{"compound": "Cr2Nb2C3Si", "space_group": "P3m1", "method": "HSE06 hybrid DFT", "density of states within about 0.4 eV of the Fermi level [states/eV per atom]": 0.258, "spin polarisation near the Fermi level [%]": 15.90, "largest spin moment on one atom [μB]": 2.578}
{"compound": "InCdLiTe2Se", "space_group": "P1", "method": "TPSSh", "volume [Å³/atom]": 31.6}
{"compound": "RbO3(001) surface", "space_group": "P21/c", "system": "3.7 Å film", "method": "HSE06 hybrid DFT", "calculated band gap [eV]": 0.52}
{"compound": "Zn4Pt4Sr3", "space_group": "I-42m", "system": "neutral vacancy on the Zn sublattice, 33-atom cell, from the pure elements", "method": "HSE06 hybrid DFT", "remark": "doubtful: it includes the strain energy of another functional's geometry", "formation energy [eV]": 1.01}
{"compound": "Mn2BaGe2(100) surface", "space_group": "I4/mmm", "system": "6.0 Å film", "method": "r2SCAN meta-GGA", "work function [eV]": 3.28}
{"compound": "δ-Al3Pd2", "system": "Y incorporated on the Pd sublattice, 1 in 18", "method": "vdW-DF-C09", "density of states within about 0.4 eV of the Fermi level [states/eV per atom]": 0.262}
{"compound": "RhSrPF", "space_group": "P4/nmm", "system": "In incorporated on the Rh sublattice, 1 in 8", "method": "GGA-PBEsol", "density of states within about 0.4 eV of the Fermi level [states/eV per atom]": 0.384}
{"compound": "Bi3Ag2Au3", "space_group": "P63/mcm", "system": "neutral Au-on-Ag antisite, 32-atom cell, from the pure elements", "method": "r2SCAN meta-GGA", "formation energy [eV]": 0.09}
{"compound": "MoZr2HfC4", "space_group": "R3m", "system": "neutral Zr-on-Hf antisite, 32-atom cell", "method": "r2SCAN meta-GGA", "remark": "doubtful: the cells may differ in a second way, such as a distortion that only some of them made, so their differences needn't come from the stated change", "mean outward shift of the defect site's first shell of neighbours [Å]": 0.030, "largest shift of a host atom [Å]": 0.172}
{"compound": "SiBiTe3", "system": "Sn incorporated on the Bi sublattice in a sheet, 16.7% Sn", "method": "PBEsol+D3(BJ)", "remark": "doubtful", "net spin moment of the cell [μB]": 0.486, "largest spin moment on one atom [μB]": 0.058}
{"compound": "Ta3Sr2Ba2NaO12", "space_group": "Fmmm", "method": "HSE06 hybrid DFT", "formation energy [eV/atom]": -2.96}
{"compound": "AlNiSc", "space_group": "P-62m", "method": "OFR2", "remark": "doubtful: it includes the strain energy of another functional's geometry", "formation energy [eV/atom]": -0.65}